Computed values

| formula | symmetry | functional | remark | result |
|---|---|---|---|---|
| BaRuAl4 | Pmma | r2SCAN meta-GGA | metallic, and in good metals electrons carry most of the heat | K/G 1.69; longitudinal elastic wave velocity (vl) 4.76 km/s; transverse speed of sound 2.74 km/s; mean sound velocity vm 3.04 km/s; θD 324 K; minimum lattice thermal conductivity 0.73 W/(m·K) |
| C2 Ca1 Fe1 Mn1 | I-4m2, #119 | r2SCAN meta-GGA | - | absorption cross section per unit volume of a small sphere in water from 400 to 700 nm 18 μm²/μm³; absorption cross section per unit volume of a small sphere in water from 700 to 1350 nm 9.5 μm²/μm³ |
| Ag2 In1 Sr5 | I4/mcm, #140 | r2SCAN meta-GGA | - | Sr 4d PDOS at EF (states/eV/Sr atom) 0.58; Ag 4d PDOS at EF (states/eV/Ag atom) 0.022; In 5s PDOS at EF (states/eV/In atom) 0.018; In 5p PDOS at EF (states/eV/In atom) 0.92 |
| Ag5 Ga2 Zn1 | Pbam, #55 | r2SCAN meta-GGA | - | average QTAIM charge of Ag -0.14 e; average QTAIM charge of Zn 0.28 e; average QTAIM charge of Ga 0.20 e |
| La2Zn2O5 | Pnma | r2SCAN meta-GGA | - | lanthanum electric field gradient (Vzz) 16.0 ×10²¹ V/m²; lanthanum electric field gradient (EFG) asymmetry parameter 0.37; magnitude of CQ(La) 79.6 MHz; highest NQR transition frequency for La 16.8 MHz |
| Mg3 P4 Ru5 | Pm, #6 | r2SCAN meta-GGA | - | elastic tensor component C46 -19.1 GPa |
| Pd2 Sb1 Sr2 | C2/c, #15 | r2SCAN+rVV10 | - | lightness (L*) 72; colour parameter a* 0.00; CIELAB b* 1; chroma C* 1 |
| As1 Pt1 Se1 | P213, #198 | r2SCAN meta-GGA | - | Pt 5d orbital occupancy per atom 8.7; occupied Pt 5d band center relative to the Fermi level -4.30 eV; As 4s orbital occupancy per atom 1.8; occupied As 4s band center relative to the Fermi level -11.67 eV; As 4p orbital occupancy per atom 3.2; occupied As 4p band center relative to the Fermi level -4.78 eV |